Calculated properties

r²SCAN run on monoclinic Mg-Ni-Ir compound MgNiIr2 in No. 12 finished: unscreened plasma energy of free electrons = 4.95 eV, least unscreened plasma energy over polarisations = 3.01 eV, lowest plasmon = 15.08 eV, plasmonic quality −ε1/ε2 at 633 nm = 0.39, sunlight absorbed by an opaque piece = 34 %, daylight through a 10 nm film = 21 %
r²SCAN run on MgZrCu2 in P63/mmc finished: unscreened plasma energy of free electrons = 3.74 eV, least unscreened plasma energy over polarisations = 3.52 eV, lowest plasmon = 13.44 eV, sunlight absorbed by an opaque piece = 46 %, daylight through a 10 nm film = 29 %, width of hyperbolic range = 0.00 eV